Computed values

CrAsSe₄ (C2/m) by r2SCAN+rVV10 => calculated Eg (monolayer) 0.00 eV
Cu₂As(100) surface (P4/nmm), top layer a half-occupied layer of Cu₂As, then Cu₂As by r2SCAN => work function φ 4.8 eV
YbNi₄Cd(110) surface (F-43m), top layer a half-occupied layer of Ni, then YbNi₂Cd by r2SCAN => site-projected magnetic moment of the outermost Yb atoms 0.38 μ_B
baddeleyite-type HfO₂, Ti(Hf)-C(O) associate by r2SCAN (remark: C_O–Ti_Hf(+6) may not be converged) => E(4+/6+) - E_VBM 1.29 eV